Calculated properties

Zn2Ni2TiSiO8 (No. 44) by PBE+U (remark: doubtful: it includes the strain energy of another functional's geometry) => energy of mixing from Ni4TiSiO8 and Zn4TiSiO8 in the F-43m structure 0.241 meV/atom